DFT results

We ran r²SCAN on HfMnZn2 in P21/m and found that its volume is 15.7 Å³ per atom.